Relaxed structures from a DFT study of C on P's site at the In core of the 90° Shockley partial in InP (F-43m)

They can include metastable forms and reference structures, such as a clean host or a free molecule. Learned potentials proposed many of the starting structures, and made any amorphous part.

The defect in the dipole's cell (CIn288P287, charge +3), relaxed in r2SCAN:
576
Lattice="20.4103 -20.5032 0.021 22.9027 20.5032 -0.0398 0 0 16.707" pbc="T T T"
P 11.42 -10.682 0.013
In 28.28 -9.818 0.003
P 21.138 -7.267 0.012
P 28.305 -7.267 0.01
In 16.334 -6.407 0.007
In 23.548 -6.402 0.01
In 30.703 -6.425 0.028
P 30.783 -3.862 0.012
P 37.699 -3.924 -0.006
P 16.474 -3.845 0.011
P 23.69 -3.841 0.008
In 18.926 -2.991 0.015
In 26.097 -2.96 -0.002
P 19.299 -0.448 0.024
In 21.726 0.436 -0.005
P 36.89 2.934 -0.016
P 22.052 2.982 0.002
P 14.984 3.11 -0.005
In 17.373 3.909 0.008
In 24.477 3.858 -0.007
P 17.436 6.447 0.016
P 24.591 6.413 -0.004
P 31.883 6.35 0.033
In 34.309 7.234 -0.015
In 12.663 7.291 -0.008
In 19.833 7.284 0.002
In 27.014 7.254 -0.003
P 12.654 9.82 -0.004
P 19.84 9.833 0.005
P 27.05 9.818 -0.013
In 15.051 10.647 0.04
In 22.237 10.69 -0.012
In 29.47 10.662 -0.004
P 22.185 13.248 -0.023
P 29.439 13.233 -0.031
In 17.398 14.033 -0.005
In 31.867 3.77 0.109
P 15.011 13.19 0.092
In 14.551 0.603 0.243
In 33.187 -3.084 0.288
P 33.937 -0.613 0.897
In 12.047 0.663 1.514
P 36.013 -0.628 1.732
P 12.743 -3.712 1.982
P 7.144 -0.461 2.005
P 30.042 -0.498 2.008
In 4.679 0.439 2.02
In 25.366 0.442 1.999
In 40.875 0.448 2.011
P 4.411 2.984 2.041
P 11.453 3.092 2.012
In 6.757 3.924 1.965
P 20.851 16.646 2.046
In 23.235 17.512 2.028
P 22.889 20.064 1.996
P 17.655 -17.507 2.069
In 20.066 -16.65 2.063
P 19.928 -14.099 2.079
P 27.096 -14.052 2.068
In 15.035 -13.275 2.09
In 22.33 -13.243 2.073
P 15.04 -10.692 2.091
P 22.294 -10.689 2.085
P 29.455 -10.669 2.095
In 31.863 -9.879 2.099
In 10.214 -9.791 2.103
In 17.467 -9.832 2.096
In 24.694 -9.832 2.081
P 17.517 -7.262 2.108
P 24.725 -7.277 2.09
P 31.847 -7.347 2.1
P 10.232 -7.194 2.081
In 19.947 -6.411 2.102
In 27.121 -6.42 2.091
In 12.669 -6.315 2.051
P 27.224 -3.864 2.083
P 5.212 -3.847 2.078
P 20.092 -3.848 2.112
In 36.518 -3.139 2.098
In 7.638 -3.016 2.087
In 15.28 -2.955 2.084
In 22.521 -2.975 2.094
In 29.621 -3.039 2.096
P 22.916 -0.431 2.072
P 18.481 2.983 2.101
P 25.695 2.988 2.069
In 35.551 3.712 2.073
In 28.155 3.815 2.073
In 20.888 3.853 2.095
In 13.821 3.998 2.061
P 35.513 6.31 2.061
P 20.995 6.407 2.093
P 28.237 6.384 2.079
P 13.85 6.513 2.096
In 30.673 7.222 2.125
In 9.074 7.303 2.054
In 16.262 7.29 2.106
In 23.4 7.273 2.086
P 16.252 9.827 2.123
P 23.431 9.832 2.08
P 30.704 9.808 2.086
In 18.646 10.673 2.096
In 25.842 10.679 2.075
P 18.593 13.223 2.093
P 25.804 13.244 2.059
In 20.979 14.089 2.07
In 28.217 14.088 2.059
In 34.229 -6.528 2.227
P 15.828 -0.448 2.186
In 18.23 0.433 2.15
P 33.037 2.879 2.247
P 34.168 -3.992 2.412
In 32.349 0.413 2.646
P 12.069 -0.369 3.958
P 39.584 -0.436 4.028
In 28.817 0.423 4.04
In 37.096 0.427 3.977
In 11.584 -2.911 4.125
P 3.569 -0.458 4.121
P 26.427 -0.442 4.138
In 1.147 0.436 4.122
In 7.834 0.683 4.097
P 14.897 2.991 4.147
P 36.87 2.97 4.138
P 7.924 3.159 4.132
In 39.312 3.837 4.114
In 10.345 3.943 4.109
P 10.264 6.472 4.147
P 29.498 13.288 4.143
In 24.577 14.083 4.146
P 24.446 16.643 4.123
In 19.646 17.527 4.122
P 21.252 -17.52 4.161
In 23.637 -16.646 4.159
P 16.288 -14.107 4.171
P 23.515 -14.103 4.17
In 18.708 -13.252 4.168
In 25.899 -13.236 4.169
P 11.421 -10.691 4.185
P 18.685 -10.692 4.176
P 25.861 -10.695 4.178
In 28.252 -9.855 4.181
In 13.835 -9.787 4.171
In 21.099 -9.837 4.177
P 21.142 -7.278 4.183
P 28.25 -7.321 4.184
P 13.863 -7.195 4.16
In 30.662 -6.583 4.194
In 16.316 -6.38 4.194
In 23.551 -6.416 4.18
In 9.02 -6.307 4.173
P 30.64 -4.064 4.17
P 23.684 -3.858 4.178
P 37.712 -3.899 4.199
P 16.427 -3.81 4.214
P 9.045 -3.686 4.155
In 3.941 -3.011 4.158
In 18.9 -2.975 4.197
In 26.088 -2.99 4.17
In 14.611 0.434 4.231
In 21.765 0.435 4.192
P 29.35 2.942 4.184
P 22.066 2.984 4.179
In 17.311 3.842 4.185
In 24.491 3.85 4.161
P 31.878 6.343 4.237
P 17.403 6.396 4.194
P 24.606 6.412 4.167
In 34.31 7.221 4.155
In 12.66 7.314 4.184
In 19.806 7.253 4.181
In 27.028 7.265 4.164
P 12.642 9.843 4.186
P 19.829 9.807 4.18
P 27.072 9.836 4.159
In 15.056 10.629 4.219
In 22.225 10.674 4.169
In 29.494 10.701 4.166
P 22.177 13.233 4.158
In 17.4 14.05 4.187
P 19.32 -0.437 4.263
In 31.849 3.762 4.329
P 15.03 13.164 4.268
In 32.926 -3.119 4.491
P 32.246 -0.632 5.128
P 30.167 -0.631 5.951
P 36.131 -0.5 6.123
In 40.821 0.435 6.122
In 11.373 0.658 6.123
P 17.627 -17.515 6.25
P 5.217 -3.848 6.239
In 29.582 -3.125 6.244
In 7.64 -3.002 6.22
P 7.148 -0.444 6.211
In 4.687 0.444 6.214
P 4.416 2.987 6.23
In 28.12 3.845 6.245
P 35.563 6.398 6.244
In 9.075 7.305 6.242
In 25.844 10.673 6.247
P 25.807 13.239 6.233
In 20.976 14.093 6.242
In 28.22 14.085 6.227
P 20.842 16.652 6.214
In 23.227 17.515 6.209
P 22.857 20.066 6.151
In 20.045 -16.658 6.256
P 19.915 -14.105 6.262
P 27.098 -14.05 6.268
In 15.077 -13.23 6.261
In 22.319 -13.25 6.266
P 15.056 -10.659 6.257
P 22.285 -10.696 6.27
P 29.457 -10.664 6.269
In 31.859 -9.856 6.3
In 10.215 -9.796 6.273
In 17.484 -9.824 6.263
In 24.685 -9.841 6.275
P 17.531 -7.261 6.267
P 24.711 -7.287 6.275
P 31.848 -7.323 6.306
P 10.228 -7.2 6.267
In 19.957 -6.412 6.271
In 27.109 -6.448 6.277
In 12.667 -6.331 6.267
P 20.1 -3.854 6.273
P 27.188 -3.897 6.27
P 12.732 -3.729 6.277
In 22.527 -2.983 6.268
In 36.512 -3.046 6.27
In 15.242 -2.924 6.318
P 22.92 -0.441 6.28
In 18.074 0.44 6.328
In 25.336 0.455 6.255
P 18.459 2.979 6.281
P 25.675 2.998 6.26
P 11.453 3.143 6.251
In 20.878 3.841 6.264
In 35.648 3.837 6.268
In 6.762 3.924 6.301
In 13.888 3.932 6.267
P 20.993 6.4 6.268
P 28.226 6.405 6.26
P 13.843 6.462 6.262
In 30.66 7.247 6.301
In 16.25 7.275 6.285
In 23.4 7.263 6.255
P 16.247 9.815 6.306
P 23.433 9.824 6.255
P 30.698 9.824 6.262
In 18.644 10.658 6.269
P 18.598 13.206 6.265
In 34.241 -6.518 6.372
P 15.579 -0.37 6.44
P 33.225 2.938 6.425
P 34.195 -3.977 6.485
In 33.848 0.462 6.814
P 10.531 -0.497 8.181
In 29.117 0.433 8.193
In 37.368 0.402 8.158
P 21.27 -17.516 8.342
P 13.888 -7.228 8.339
P 37.7 -3.924 8.348
P 8.859 -3.83 8.349
In 3.969 -3.006 8.336
In 11.295 -2.993 8.292
P 3.567 -0.456 8.303
P 39.76 -0.454 8.259
P 26.624 -0.433 8.268
In 1.121 0.435 8.293
In 21.725 0.437 8.347
In 8.188 0.536 8.323
P 36.89 2.933 8.336
P 29.386 2.973 8.311
In 39.303 3.849 8.311
In 24.476 3.858 8.346
P 24.591 6.413 8.35
P 10.258 6.5 8.335
In 34.309 7.234 8.337
P 27.05 9.818 8.342
In 22.238 10.69 8.343
P 22.185 13.249 8.332
P 29.439 13.233 8.325
In 17.398 14.033 8.349
In 24.588 14.094 8.322
P 24.463 16.655 8.297
In 19.645 17.494 8.311
In 23.67 -16.651 8.369
P 16.288 -14.095 8.353
P 23.528 -14.102 8.351
In 18.707 -13.241 8.353
In 25.916 -13.23 8.375
P 11.42 -10.682 8.365
P 18.679 -10.681 8.357
P 25.887 -10.679 8.363
In 13.843 -9.809 8.352
In 21.093 -9.828 8.358
In 28.28 -9.818 8.362
P 21.138 -7.267 8.364
P 28.305 -7.267 8.365
In 8.948 -6.404 8.357
In 16.334 -6.406 8.358
In 23.548 -6.402 8.36
In 30.703 -6.426 8.384
P 30.783 -3.862 8.367
P 16.473 -3.844 8.361
P 23.69 -3.842 8.359
In 18.926 -2.991 8.366
In 26.097 -2.961 8.351
P 19.299 -0.448 8.374
P 22.051 2.983 8.356
P 7.933 3.058 8.388
P 14.983 3.117 8.391
In 17.372 3.912 8.379
In 10.282 3.98 8.353
P 17.436 6.45 8.375
P 31.883 6.35 8.386
In 12.664 7.291 8.352
In 19.834 7.285 8.359
In 27.014 7.254 8.351
P 12.654 9.82 8.352
P 19.841 9.834 8.361
In 15.051 10.647 8.395
In 29.47 10.662 8.352
P 15.011 13.19 8.446
In 31.867 3.77 8.461
In 33.187 -3.084 8.642
In 14.535 0.61 8.606
P 33.937 -0.613 9.25
In 12.028 0.685 9.879
P 36.012 -0.628 10.085
P 12.747 -3.715 10.335
P 17.645 -17.509 10.426
In 20.052 -16.649 10.426
P 19.925 -14.097 10.436
In 15.033 -13.275 10.442
In 22.328 -13.242 10.441
P 15.039 -10.692 10.443
P 22.291 -10.688 10.441
In 17.467 -9.832 10.448
In 24.688 -9.821 10.442
P 24.722 -7.268 10.445
P 10.236 -7.199 10.439
In 27.12 -6.418 10.445
In 12.672 -6.316 10.404
P 27.223 -3.862 10.436
P 5.227 -3.83 10.438
In 15.282 -2.955 10.436
In 22.521 -2.974 10.445
In 29.62 -3.038 10.45
P 30.042 -0.498 10.361
P 7.174 -0.394 10.446
P 22.916 -0.431 10.423
In 25.367 0.442 10.352
In 40.871 0.446 10.366
In 4.699 0.452 10.389
P 4.478 2.999 10.429
P 25.696 2.988 10.421
P 11.392 3.089 10.427
In 35.55 3.711 10.424
In 28.156 3.816 10.426
In 13.766 3.989 10.447
P 35.512 6.309 10.413
P 20.998 6.407 10.448
P 28.238 6.384 10.433
In 9.059 7.305 10.436
In 23.402 7.275 10.441
P 23.434 9.834 10.434
P 30.704 9.808 10.44
In 25.845 10.685 10.429
P 18.59 13.22 10.447
P 25.812 13.251 10.414
In 20.976 14.087 10.424
In 28.225 14.103 10.415
P 20.848 16.644 10.4
In 23.232 17.509 10.384
P 22.883 20.06 10.353
P 27.106 -14.101 10.452
P 29.454 -10.667 10.451
In 31.862 -9.883 10.458
In 10.216 -9.794 10.457
P 31.847 -7.351 10.455
P 17.517 -7.261 10.459
In 19.946 -6.411 10.453
P 20.092 -3.848 10.464
In 36.517 -3.14 10.452
In 7.644 -2.955 10.472
P 15.828 -0.449 10.535
In 18.229 0.431 10.501
P 18.488 2.981 10.462
In 20.892 3.853 10.451
P 13.84 6.504 10.456
In 30.674 7.222 10.479
In 16.253 7.283 10.463
P 16.247 9.821 10.478
In 18.641 10.67 10.452
In 34.228 -6.53 10.582
P 33.036 2.879 10.599
In 6.891 3.856 10.636
P 34.168 -3.994 10.766
In 32.349 0.412 10.999
P 12.083 -0.371 12.313
In 37.093 0.426 12.33
P 39.579 -0.44 12.381
In 28.817 0.424 12.394
P 21.245 -17.521 12.515
In 23.637 -16.664 12.513
P 16.283 -14.106 12.524
P 23.523 -14.11 12.523
In 18.703 -13.25 12.522
In 25.91 -13.229 12.524
P 11.423 -10.695 12.538
P 18.681 -10.69 12.53
P 25.857 -10.687 12.532
In 28.248 -9.851 12.535
In 13.836 -9.788 12.524
In 21.095 -9.834 12.53
P 21.14 -7.275 12.536
P 28.249 -7.317 12.537
P 13.865 -7.196 12.514
In 30.661 -6.583 12.547
In 16.317 -6.381 12.547
In 23.547 -6.409 12.534
In 9.023 -6.302 12.527
P 30.64 -4.063 12.523
P 23.681 -3.852 12.531
P 9.06 -3.685 12.509
In 3.939 -3.001 12.511
In 18.901 -2.976 12.549
In 26.088 -2.988 12.523
In 11.593 -2.907 12.479
P 3.564 -0.455 12.475
P 26.426 -0.441 12.491
In 1.146 0.436 12.476
In 21.767 0.434 12.544
In 7.815 1.01 12.45
P 29.351 2.942 12.537
P 14.893 2.983 12.502
P 22.073 2.982 12.532
P 36.863 2.969 12.492
C 7.916 3.152 12.48
In 10.01 3.845 12.456
In 17.304 3.839 12.539
In 39.302 3.837 12.468
In 24.496 3.851 12.515
P 10.233 6.402 12.5
P 17.402 6.392 12.548
P 24.609 6.413 12.521
In 34.31 7.218 12.508
In 12.617 7.271 12.538
In 19.804 7.251 12.535
In 27.03 7.268 12.518
P 12.628 9.811 12.54
P 19.828 9.805 12.534
P 27.074 9.839 12.512
In 22.224 10.673 12.523
In 29.496 10.705 12.52
P 22.178 13.232 12.511
P 29.502 13.293 12.497
In 17.392 14.042 12.54
In 24.578 14.084 12.5
P 24.446 16.642 12.477
In 19.642 17.523 12.475
P 37.708 -3.905 12.552
P 16.429 -3.812 12.565
P 19.323 -0.439 12.613
In 14.611 0.426 12.583
P 31.878 6.342 12.59
In 15.039 10.611 12.572
P 15.024 13.15 12.622
In 31.849 3.761 12.682
In 32.925 -3.119 12.845
P 32.246 -0.632 13.481
P 30.167 -0.631 14.304
In 6.901 3.852 14.331
In 7.646 -2.943 14.543
P 36.131 -0.5 14.478
P 7.178 -0.38 14.482
In 40.817 0.434 14.474
In 11.364 0.667 14.469
P 4.486 3.004 14.549
P 11.387 3.151 14.54
P 22.851 20.063 14.501
P 17.617 -17.517 14.601
In 20.032 -16.658 14.601
P 19.912 -14.104 14.613
P 27.109 -14.104 14.59
In 15.076 -13.229 14.616
In 22.318 -13.249 14.606
P 15.055 -10.659 14.612
P 22.282 -10.694 14.622
P 29.455 -10.664 14.62
In 31.857 -9.86 14.648
In 10.217 -9.8 14.625
In 17.483 -9.823 14.618
In 24.679 -9.83 14.622
P 17.53 -7.26 14.622
P 24.708 -7.278 14.627
P 10.232 -7.205 14.615
In 19.957 -6.411 14.626
In 27.108 -6.446 14.63
In 12.669 -6.332 14.62
P 20.099 -3.853 14.628
P 27.187 -3.894 14.624
P 5.232 -3.83 14.586
P 12.737 -3.732 14.63
In 29.581 -3.124 14.597
In 22.526 -2.982 14.623
In 36.511 -3.047 14.624
P 22.919 -0.44 14.634
In 4.707 0.458 14.552
In 25.336 0.455 14.61
P 18.467 2.976 14.626
P 25.677 2.998 14.614
In 20.884 3.841 14.615
In 28.121 3.845 14.599
In 35.646 3.836 14.623
In 13.831 3.92 14.594
P 20.995 6.4 14.62
P 28.227 6.406 14.614
P 35.562 6.397 14.599
P 13.833 6.451 14.612
In 9.06 7.305 14.566
In 16.24 7.267 14.635
In 23.403 7.265 14.608
P 23.436 9.827 14.608
P 30.699 9.824 14.614
In 18.638 10.654 14.621
In 25.848 10.679 14.6
P 18.595 13.202 14.618
P 25.814 13.246 14.585
In 20.974 14.091 14.595
In 28.227 14.101 14.578
P 20.839 16.649 14.567
In 23.224 17.513 14.56
P 31.848 -7.326 14.658
In 34.24 -6.52 14.724
In 15.246 -2.929 14.671
In 18.081 0.437 14.679
In 30.66 7.247 14.655
P 16.242 9.807 14.658
P 34.194 -3.979 14.838
P 15.589 -0.378 14.788
P 33.224 2.938 14.78
In 33.848 0.462 15.168
P 10.531 -0.497 16.531
In 29.117 0.433 16.547
In 37.368 0.402 16.512
In 23.671 -16.651 16.65
In 11.295 -2.993 16.642
P 3.567 -0.456 16.633
P 39.76 -0.454 16.614
P 26.624 -0.432 16.623
In 1.121 0.435 16.635
In 8.187 0.538 16.624
P 7.933 3.059 16.582
P 24.463 16.655 16.647
P 21.271 -17.516 16.674
P 16.288 -14.095 16.707
P 23.529 -14.102 16.691
In 18.707 -13.241 16.705
In 25.917 -13.231 16.667
P 18.679 -10.68 16.712
P 25.887 -10.68 16.699
In 13.843 -9.809 16.707
In 21.093 -9.827 16.71
P 13.888 -7.228 16.695
In 8.948 -6.405 16.698
P 8.859 -3.831 16.668
In 3.969 -3.006 16.677
P 29.386 2.973 16.666
In 39.303 3.849 16.665
In 10.28 3.979 16.672
P 10.257 6.5 16.666
In 24.588 14.094 16.672
In 19.645 17.494 16.664
